{"compound": "PdZnP₄", "space_group": "Pc", "method": "PBEsol", "calculated smallest direct gap [eV]": 0.825}
{"compound": "AuP₂SbSe₆", "space_group": "C2", "method": "LDA", "calculated smallest direct gap [eV]": 1.115}
{"compound": "ordered Al₀.₇₅In₀.₂₅Sb", "space_group": "P4̄3m", "method": "PBE", "calculated smallest direct gap [eV]": 0.779}
{"compound": "2H-SiC", "space_group": "P6₃mc", "method": "GW (G₀W₀@PBEsol)", "calculated smallest direct gap [eV]": 4.953, "measured": "SiC (3C, F-43m): smallest direct gap = 6.0 eV (298 K)"}